Calculations on As$_{2}$CsSc$_{4}$Te$_{3}$ (space group P$\bar{6}$m2, no. 187) with r2SCAN+rVV10 yield a ΔE$_{f}$ of -1.5 eV atom⁻¹. With r²SCAN, we obtain for Ba$_{2}$F$_{7}$Tl (space group P2$_{1}$/c, no. 14) a ΔE$_{f}$ of -3.4 eV atom⁻¹. Calculations on In$_{5}$MgPd$_{6}$ (space group Cmmm, no. 65) with r²SCAN yield a ΔE$_{f}$ of -0.6 eV atom⁻¹. With r2SCAN+rVV10, we obtain for Al$_{2}$AsSi$_{2}$Y$_{2}$ (space group R$\bar{3}$m, no. 166) a ΔE$_{f}$ of -0.8 eV atom⁻¹. With r²SCAN, we obtain for C$_{4}$FeSc$_{3}$ (space group Immm, no. 71) a ΔE$_{f}$ of -0.5 eV atom⁻¹. With HSE06+D3, we obtain for As$_{2}$CsGaLiRb (space group Pbcm, no. 57) a ΔE$_{f}$ of -0.7 eV atom⁻¹. With r²SCAN, we obtain for F$_{2}$Sc (space group P2$_{1}$/c, no. 14) a ΔE$_{f}$ of -3.5 eV atom⁻¹. With r²SCAN, we obtain for Ba$_{3}$MoO$_{9}$Y$_{2}$ (space group P$\bar{1}$, no. 2) a ΔE$_{f}$ of -3.2 eV atom⁻¹. With r²SCAN, we obtain for CsSc3Th2S6 (space group P-3m1) a ΔE$_{f}$ of -2.0 eV atom⁻¹. With PBEsol, we obtain for Cs$_{2}$CuRbS$_{4}$TeW (space group P2$_{1}$/m, no. 11) a ΔE$_{f}$ of -0.8 eV atom⁻¹. With r2SCAN+rVV10, we obtain for AlAsGeO$_{6}$ (space group P4$_{2}$nm, no. 102) a ΔE$_{f}$ of -2.1 eV atom⁻¹. Calculations on B$_{64}$CrHf$_{15}$Mg$_{16}$ (space group P6/mmm, no. 191) (non-spin-polarized) with r²SCAN yield a ΔE$_{f}$ of -0.6 eV atom⁻¹. Calculations on Ag$_{14}$Ge$_{16}$Ni$_{45}$ (space group P$\bar{3}$, no. 147) with r²SCAN yield a ΔE$_{f}$ of -0.2 eV atom⁻¹. With r2SCAN+rVV10, we obtain for C$_{6}$O$_{11}$S (space group P2$_{1}$, no. 4) a ΔE$_{f}$ of -1.2 eV atom⁻¹. With HSE06, we obtain for AlCo$_{4}$LiO$_{8}$ (space group F$\bar{4}$3m, no. 216) a ΔE$_{f}$ of -1.8 eV atom⁻¹. Calculations on Hf$_{10}$La$_{6}$S$_{20}$Se$_{6}$Sn (space group C2/m, no. 12) with r²SCAN yield a ΔE$_{f}$ of -1.9 eV atom⁻¹. With rev-vdW-DF2, we obtain for Cs$_{2}$La$_{2}$S$_{3}$ (space group R$\bar{3}$m, no. 166) a ΔE$_{f}$ of -1.7 eV atom⁻¹. With r2SCAN+U, we obtain for Ca$_{4}$Co$_{3}$NiO$_{24}$Si$_{8}$ (space group P1, no. 1) a ΔE$_{f}$ of -2.9 eV atom⁻¹. With r²SCAN, we obtain for LiMgCuAl (space group I-4m2) a ΔE$_{f}$ of -0.2 eV atom⁻¹. With PBEsol, we obtain for N$_{12}$Nb$_{2}$Re$_{5}$W (space group P321, no. 150) a ΔE$_{f}$ of -0.4 eV atom⁻¹. Calculations on LiMo3O2N2 (space group P21/m) with r²SCAN yield a ΔE$_{f}$ of -1.3 eV atom⁻¹. Calculations on Os$_{2}$ScV (space group Fm$\bar{3}$m, no. 225) with r²SCAN yield a ΔE$_{f}$ of -0.4 eV atom⁻¹. With r²SCAN, we obtain for Ge$_{3}$LaNi$_{3}$ (space group C2/m, no. 12) a ΔE$_{f}$ of -0.5 eV atom⁻¹. Calculations on RhSSb (space group Pca2$_{1}$, no. 29) with r2SCAN+rVV10 yield a ΔE$_{f}$ of -0.7 eV atom⁻¹.